Sn5GeS3Se3, sheet / PBE / energy of mixing from Sn2SSe and Ge2SSe as such sheets: -1.734 meV/atom